First-principles data

With PBEsol, we obtain for a germanium-on-silicon substitution in IrPtSi (F-43m) (1 out of 8) a density of states within about 0.4 eV of the Fermi level of 0.323 states/eV per atom.